DD-r2SCAN predicts that C$_{\mathrm{O}}$-La$_{\mathrm{Hf}}$ in monoclinic hafnium(IV) oxide [P2$_1$/c, #14] (O site, CN = 3 (Hf), d$_{avg}$ = 2.08 Å, M = 1 μB (q = +2), 2 μB (q = +1), metastable at q = +2) (remark: it has rearranged away from the named sites; one charge is never the lowest (negative U); the host also self-traps holes; such values missed their lab check) has a vertical emission energy if radiative (hole capture at charge +1) of 1.28 eV and a vertical photoionization energy (hole release from charge +2) of 4.24 eV.
r2SCAN meta-GGA predicts that Mg$_{\mathrm{Zn}}$-N$_{\mathrm{O}}$ in indium gallium zinc oxide [P2/m, #10] (cation-ordered model, O sublattice site surrounded by 2 Ga + 2 Zn at 1.99 Å on average, spin moment 1 μB at charge +2 and 0 μB at charge +1, higher-energy local minimum at charge +1) (remark: one charge is never the lowest (negative U); the pair isn't bound at some charges; such energies were too low in their lab check) has a vertical emission energy if radiative (electron capture at charge +2) of 0.10 eV and a vertical photoionization energy (hole release from charge +2) of 1.69 eV.
HISS predicts that a Bi$_{\mathrm{Ga}}$ center in beta-gallium sesquioxide [C2/m, #12] (gallium site having 6 oxygen neighbours, mean distance 2.00 Å, excess of spin-up over spin-down worth 1 μB at charge +1 and 0 μB at charge 0) (remark: the host also self-traps holes; such values missed their lab check) has a vertical emission energy if radiative (hole capture at charge 0) of 1.57 eV and a vertical photoionization energy (hole release from charge +1) of 3.80 eV.
HISS gives Vac$_{\mathrm{O}}$-H$_{\mathrm{i}}$ in hafnium zirconate [Pc, #7] (on the O sublattice with 1 Hf and 2 Zr neighbours, average bond length 2.11 Å, total magnetization 0 μB for q = +1 and 1 μB for q = 0) (remark: one charge is never the lowest (negative U); the host also self-traps holes; such values missed their lab check) a vertical emission energy if radiative (hole capture at charge 0) of 4.60 eV.
DD-r2SCAN gives a C$_{\mathrm{O}}$ center in monoclinic zirconium(IV) oxide (O site, CN = 3 (Zr), d$_{avg}$ = 2.09 Å, M = 2 μB (q = +2), 1 μB (q = +1), metastable at q = +1) (remark: one charge is never the lowest (negative U); the spin is unsure; the host also self-traps holes; such values missed their lab check) a vertical emission energy if radiative (hole capture at charge +1) of 2.34 eV and a vertical photoionization energy (hole release from charge +2) of 4.49 eV.
DD-r2SCAN predicts that Au$_{\mathrm{Si}}$-Na$_{\mathrm{i}}$ in c-elemental silicon (spin state with total moment 1 μB for defect charge +1 and 0 μB for defect charge 0) (remark: the spin is unsure; such values missed their lab check) has a vertical emission energy if radiative (electron capture at charge +1) of 0.74 eV, a vertical photoionization energy (electron release from charge 0) of 0.97 eV, a vertical emission energy if radiative (hole capture at charge 0) of 0.18 eV and a vertical photoionization energy (hole release from charge +1) of 0.41 eV.